First-principles data

When ZrLiSe2 [P-3m1] is calculated with HSEsol, the theoretical VBM–CBM gap is 0.0 eV.
When CuSrO6I [P312] is calculated with HISS, the total magnetic moment per atom is 0.2 μ_B/atom.
We ran PBEsol on Ca2NaKBr6 [R3] and found that its static dielectric constant κ is 7.
We ran PBEsol on FrICl2 [R-3m] and found that its mean atomic volume is 35 Å^3/atom.
When Nb7Cu [P4/mmm] is calculated with PBEsol, the theoretical VBM–CBM gap is 0.0 eV.
We ran PBEsol on BeHgS2 [Pmn21] and found that its hole effective mass (harmonic mean over directions) is 0.915 m_e, its G_VRH is 32.21 GPa, its polycrystalline Young's modulus (Hill) is 84.12 GPa, its relative total energy (P-4m2 phase taken as zero) is -13.70 meV/atom and its Poisson's ratio ν_H in the Hill approximation is 0.306.
We ran r²SCANh on Cs2NaIrCl6 [Fm-3m] (+0.8% uniaxial strain along [110]) and found that its theoretical VBM–CBM gap is 2.8 eV.
We ran GFN1-xTB (tight binding) on Ti2N [P-3m1] (remark: without LO-TO splitting) and found that its highest Γ-point phonon frequency is 365 1/cm.
When Ru2ZrN3 [P4/mmm] is calculated with PBEsol+DMFT, the theoretical VBM–CBM gap is 0.0 eV.
We ran HISS on MoW2Ta3 [P2/m] and found that its mean density of states in a window of roughly ±0.2 eV centred on E_F is 0.545 states/eV per atom.
When HfNbRuN3 [P312] is calculated with PET-OMat-S (machine-learned potential) (remark: without LO-TO splitting), the highest Γ-point phonon frequency is 585 1/cm.
We ran rev-vdW-DF2 on InAl2Y6Ag3 [Immm] (using the Mg3Y6Al2In cell parameters) and found that its mean density of states in a window of roughly ±0.4 eV centred on E_F is 0.791 states/eV per atom.